{"compound": "Sn-decorated Σ7 (21-30)[0001] STGB of HCP Ru", "system": "substituted for Ru, areal solute concentration 1.64 atoms/nm²", "method": "r²SCAN", "minimum Sn-Ru distance [Å]": 2.71, "net Bader charge of the Sn solute atom [e]": 0.60, "solute-induced expansion normal to the boundary (relative to the clean boundary) [Å]": 0.08}
{"compound": "Si44N62H26 supercell representing amorphous SiN:H with 20 at% H", "system": "reaction Si-N + HF → Si-F + H-N of one molecule with one Si-N bond, at one 1.78 Å bond picked for a low transition state, with the attacked Si bonded to 4 N, and the leaving N to 1 H and 2 Si at angles of 112° and 133° to the bond, before the molecule comes", "method": "r²SCAN+rVV10", "remark": "the glass is a bond-switching model", "atoms-in-molecules (AIM) charge on the Si undergoing attack [e]": 3.04, "Bader charge of the leaving nitrogen [e]": -1.94}